With r2SCAN meta-GGA, we obtain for CaInF₆ [Fm3̄m] a density of states within about 0.2 eV of the Fermi level of 1.745 states/eV per atom, a shear modulus (Hill average) of 13.49 GPa, a Young's modulus (Hill average) of 37.39 GPa, an elastic constant C11 of 130.5 GPa, an elastic constant C12 of 16.32 GPa and an elastic constant C44 of 1.86 GPa.
Calculations on KHCl₂ [P2₁/m] (with the lattice vectors of TlHCl₂) with vdW-DF-cx (remark: doubtful: it relaxed to a cell whose proportions differ from the given one's by over 8%) yield a theoretical band gap of 5.72 eV.